## ruthenium (0001) bearing a complete H adlayer in the fcc positions, Al atom (in a molecule with no bond to the surface; bonded to O and 2 C) of intact adsorbed AlMe2(OiPr), coverage 0.99 per nm²
r2SCAN ΔSCF on r2SCAN+rVV10 geometries results
remark: not checked against measurements; at best metastable, as a reacted form is lower; a charge-transfer final state, so the main line may lie higher
core-level Al 2p3/2 binding-energy shift (relative to Al bonded to O and 2 C in gaseous AlMe2(OiPr), after adding the adsorbate-free surface's work function): -1.54 eV
final-state (screening) part of the Al 2p3/2 shift (relative to Al bonded to O and 2 C in gaseous AlMe2(OiPr), after adding the adsorbate-free surface's work function): -1.74 eV

## wurtzite Al₀.₇₅Sc₀.₂₅N doped with Zr (6.25% of cation sites), charge-compensated by cation vacancies (2.08% of cation sites), (0001) film at -2% biaxial strain, one quasi-random Al32Sc12Zr3N48 cell, uniform polarization reversal through the layered hexagonal structure
r2SCAN results
remark: the same calculation in r2SCAN+rVV10 missed its lab check; real films switch at far lower fields
intrinsic coercive field from the path's steepest slope (forward): 28.4 MV/cm
intrinsic coercive field from the path's steepest slope (backward): 28.2 MV/cm

## hexagonal CdS, rhodium-on-cadmium substitution (Rh_{Cd}), in the growth that favours it most, with chemical potentials relative to the elements of -0.24 eV for Rh and -0.64 eV for Cd
r2SCAN+rVV10 with HSE06 band edges results
remark: the defect may not keep this charge in a larger cell; an unsure finite-size correction; not checked against measurements
formation energy with Fermi level at valence band top (charge +3): 1.24 eV

## protolysis reaction MoBr₄(g) + (CH₃)₃CNH₂(g) → Mo((CH₃)₃CNH)Br₃(g) + HBr(g)
ωB97M-V//ωB97X-D3(BJ) results
remark: this method missed its lab check on transition metals' reaction enthalpies
reaction enthalpy at 298 K: 8.5 kJ/mol
Gibbs energy of reaction at 100 °C and 1 bar: 12.0 kJ/mol
Gibbs energy of reaction at 200 °C and 1 bar: 13.2 kJ/mol
Gibbs energy of reaction at 300 °C and 1 bar: 14.2 kJ/mol
Gibbs energy of reaction at 400 °C and 1 bar: 15.1 kJ/mol

## amorphous gallium-zinc oxide (2:1 Ga:Zn), Ga atom (bonded to 5 O; 3.46 Å from the defect) at interstitial H (charge -1; as H on metal; nearest metals Zn at 1.6 Å, Ga at 1.9 Å, Ga at 2.9 Å, Ga at 2.9 Å and Ga at 3.0 Å)
HSE06 on r2SCAN geometries results
remark: such values missed their lab check; a learned potential made the glass; usually not the lowest form at this charge; the sign means little, as η is near 1
quadrupole coupling C_Q of ⁷¹Ga: -10.2 MHz

## gas-phase ligand-exchange reaction Mo(CH₂CHCH₂)₄ + BH₃ → MoH(CH₂CHCH₂)₃ + BH₂CH₂CHCH₂
transition-state theory with Eckart tunneling on r2SCAN-D4//ωB97X-D3(BJ) results
remark: not checked against measurements; the pair may be trapped as a complex
log10 of the rate constant in cm³ molecule⁻¹ s⁻¹ (100 °C, high-pressure limit): -19.0
log10 of the rate constant in cm³ molecule⁻¹ s⁻¹ (200 °C, high-pressure limit): -17.8
log10 of the rate constant in cm³ molecule⁻¹ s⁻¹ (300 °C, high-pressure limit): -16.9
log10 of the rate constant in cm³ molecule⁻¹ s⁻¹ (400 °C, high-pressure limit): -16.3

## (0001) face of alpha-quartz SiO₂ bearing 9.7 fluorine atoms per square nanometer, etch step (*O)2SiF2 + HF(g) + NH3(g) → (*O)SiF3 + *OH + NH3(g) (HF breaking the Si-O back bond, with NH3 as the proton's relay), 1.44 nm² cell
HSE06-D3(BJ)//r2SCAN+rVV10 results
remark: r2SCAN+rVV10 missed its lab check on barriers; a barrierless path may exist; a higher saddle may lie on the way; the saddle covers only a later part of the step; the saddle covers only part of the step
reverse barrier (from the adsorbed products): 0.12 eV

## gaseous S(NHMe)(NEtMe)⁺, doublet, cation of: (ethylmethylamido)(methylamido)sulfur
ωB97X-D3(BJ) results
Hirshfeld charge on the S atom: 0.34 e
Hirshfeld charge on the methylamido ligand: 0.20 e
Hirshfeld charge on the ethylmethylamido ligand: 0.46 e
Hirshfeld spin population on the S atom: 0.39
Hirshfeld spin population on the methylamido ligand: 0.06
Hirshfeld spin population on the ethylmethylamido ligand: 0.56

## monoclinic HfO2 in P21/c, C on O's site next to Si on Hf's site, on the O site with 4 Hf neighbours at a mean 2.20 Å, net spin 0 μB at charge 0 and 1 μB at charge -1
r2SCAN results
remark: it has rearranged away from the named sites; one charge is never the lowest (negative U); a lower electronic state was found; one vibration describes it poorly; the host also self-traps holes; such barriers missed their lab check, and real ones can be far lower
classical capture barrier from the configuration-coordinate curves (hole capture at charge -1): 0.16 eV

## aqueous half-reaction [CuF(H₂O)₅]²⁺ + e⁻ ⇌ [CuF(H₂O)₅]⁺
r2SCAN-D4/SMD//B3LYP-D4 with no outer waters and a literature proton hydration energy results
remark: the same calculation in ωB97M-V/SMD missed its lab check; the method's mean absolute error on like measurements is 0.26 V
standard reduction potential vs SHE: 2.28 V

## amorphous Al₂O₃ (bare surface), one impact of a neutral 50 eV Ar atom, incident along the normal, aimed at a point 0.1 Å from the highest Al atom, on a line that passes 0.10 Å from Al 0.5 Å below the top and 1.69 Å from O at the top, slab at 0 K, depths below the host's highest atom, negative above it
r2SCAN molecular dynamics results
remark: one trajectory, not a mean; a learned potential made the glass
distance from the projectile to its nearest atom (at 0.8 fs): 3.77 Å
distance from the projectile to its nearest atom (at 5 fs): 3.20 Å
distance from the projectile to its nearest atom (at 9.2 fs): 2.56 Å
distance from the projectile to its nearest atom (at 13.4 fs): 1.92 Å
distance from the projectile to its nearest atom (at 18.6 fs): 1.33 Å
distance from the projectile to its nearest atom (at 19.5 fs): 1.33 Å

## 4H-SiC, aluminum-on-silicon substitution next to a missing carbon atom (Al_{Si}–v_{C}), in its lowest form at each charge
HSE06 results
remark: the spin is unsure; not checked against measurements
relaxation volume (charge -1, Fermi level at the valence band top): 0.8 Å³
relaxation volume (charge -1, Fermi level at the conduction band bottom): 0.5 Å³
slope of the formation energy with tensile biaxial strain in the (001) plane (charge -1, Fermi level at the valence band top): 144 meV/%
slope of the formation energy with tensile strain under uniaxial stress along [100] (charge -1, Fermi level at the valence band top, minimum over orientations): 23 meV/%
slope of the formation energy with tensile strain under uniaxial stress along [100] (charge -1, Fermi level at the valence band top, maximum over orientations): 125 meV/%